Calculated properties

| formula | case | functional | remark | result |
|---|---|---|---|---|
| oxygen vacancy near the a-SiO2/a-InGaZnO4 interface | 5.9 Å into the amorphous SiO2 from interface 2, total charge 0, reaction: Si-Si + HF → Si-F + H-Si | HISS | one path at one site in one model; the reactants have a lower arrangement; not checked against measurements | forward barrier 1.74 eV; reaction energy (final less initial state) -0.50 eV |
| Si dangling bond back-bonded to three O atoms near the interface of SiO2 on the polar (0001) and (000-1) faces of 4H-SiC | 4.6 Å into the amorphous SiO2 from interface 1, the Si face, (0001), of 4H-SiC against SiO2, total charge 0, reaction: Si-H + H′2 → Si-H′ + HH′ | r²SCAN | one path at one site in one model; the same calculation in HSE06 missed its lab check | forward barrier 2.81 eV; reverse barrier 2.78 eV; reaction energy (final less initial state) 0.03 eV |
| undercoordinated Si atom with three O neighbours near the interface in model 3 of SiO2 on Si(001) | 3.6 Å into the amorphous SiO2 from interface 2, total charge +1, reaction: Si-H + H on an anion → bare Si + H2 | HISS | one path at one site in one model; the same calculation in HSE06 missed its lab check | forward barrier 0.85 eV; reverse barrier 0.43 eV; reaction energy (final less initial state) 0.42 eV |
| trivalent silicon center bonded to one Si and two O atoms near the interface in SiO2-covered Si0.75Ge0.25(110) strained to match Si | 1.4 Å into the amorphous SiO2 from interface 1, total charge 0, reaction: Si-H → bare Si + H on a nearby anion | HISS | one path at one site in one model; the same calculation in HSE06 missed its lab check | forward barrier 3.74 eV; reverse barrier 1.01 eV; reaction energy (final less initial state) 2.72 eV |
| a regular Si-N bond near the interface of Si3N4 on the polar faces of GaN | 1.1 Å into the amorphous Si3N4 from interface 2, the N face, (000-1), of GaN against Si3N4, total charge 0, reaction: Si-N + H2 → Si-H + H-N | RPBE | one path at one site in one model; the bonds that change differ from those named; not checked against measurements | forward barrier 2.54 eV; reverse barrier 2.12 eV; reaction energy (final less initial state) 0.42 eV |
| oxygen vacancy near the a-HfO2/a-InGaZnO4 interface | 1.5 Å into the amorphous HfO2 from interface 2, total charge +1, reaction: H in the O vacancy → the vacancy + H on a nearby anion | HSE06 | one path at one site in one model; not checked against measurements | forward barrier 1.08 eV; reverse barrier 0.92 eV; reaction energy (final less initial state) 0.16 eV |
| threefold-coordinated Ga atom with one dangling bond and three N neighbours, near the interface between SiO2 and the polar faces of GaN | 0.7 Å into the GaN from interface 1, the Ga face, (0001), of GaN against SiO2, total charge 0, reaction: Ga• + H2 → Ga-H + H | RPBE | one path at one site in one model; the released atom ends up bonded, not free; the reactants have a lower arrangement; not checked against measurements | forward barrier 0.81 eV; reaction energy (final less initial state) 0.26 eV |
| Si dangling bond with two Ge back bonds and one Si back bond near the interface between a HfO2/SiO2 stack and Si0.75Ge0.25(001) strained to the Si lattice constant | 0.6 Å into the Si0.75Ge0.25 from interface 4, the lower (001) face of Si0.75Ge0.25 against SiO2, total charge 0, reaction: Si• + H2O → Si-OH + H | HSE06 | one path at one site in one model; the released atom ends up bonded, not free; may include a change elsewhere in the stack; not checked against measurements | forward barrier 1.25 eV; reverse barrier 1.29 eV; reaction energy (final less initial state) -0.04 eV |